Calculated properties

Calculations on a hafnium-on-cadmium substitution in rocksalt CdSe (x_Hf = 6.25%) with r2SCAN yield a unit cell dimension a of 5.699 angstrom, an average distance from the dopant site to its 6 nearest neighbors of 2.707 angstrom and a change in cell volume per atom of 0.736 %.